Computed values

1. InAgPdRh (space group F-43m, no. 216): r2SCAN absorption of a small sphere in water (400 to 700 nm) 20 μm²/μm³, absorption of a small sphere in water (700 to 1350 nm) 5.9 μm²/μm³
2. YAgAuZn (space group F-43m): r2SCAN absorption of a small sphere in water (400 to 700 nm) 33 μm²/μm³, absorption of a small sphere in water (700 to 1350 nm) 3.3 μm²/μm³